[PBEsol] SrAg5In, (100)-oriented slab, thickness of about 7 Å, with substitution of the outermost Ag by Hg (remark: doubtful): electronic density of states near the Fermi level (within about 0.2 eV) = 0.293 states/eV per atom
[r2SCAN] HfNi2Si2(100) (I4/mmm), film thickness 7.4 Å: electronic density of states near the Fermi level (within about 0.2 eV) = 0.769 states/eV per atom
[PBEsol] Mn2Fe5Co (R3m): electronic density of states near the Fermi level (within about 0.2 eV) = 1.545 states/eV per atom
[HISS] CoPt2 (P-62m) (remark: doubtful: the run may have ended in a false, metastable or unconverged electronic or spin state): electronic density of states near the Fermi level (within about 0.2 eV) = 0.322 states/eV per atom, near-E_F spin polarization = -44.40 %, max. atomic spin moment m_s = 2.490 μB
[r2SCAN] Sr2Ag2In(100) (P4/mbm), film thickness 8.1 Å (remark: doubtful): electronic density of states near the Fermi level (within about 0.2 eV) = 0.637 states/eV per atom
[PBEsol] Rb2TcCl2Br4(101) (I4/mmm), film thickness 5.8 Å: electronic density of states near the Fermi level (within about 0.2 eV) = 1.466 states/eV per atom
[PBEsol+D3(BJ)-ATM] VAu(010) (P21/m), film thickness 8.2 Å: electronic density of states near the Fermi level (within about 0.2 eV) = 0.787 states/eV per atom
[PBEsol] LaPd2Sn2(010) (C2/m), film thickness 13.6 Å: electronic density of states near the Fermi level (within about 0.2 eV) = 0.564 states/eV per atom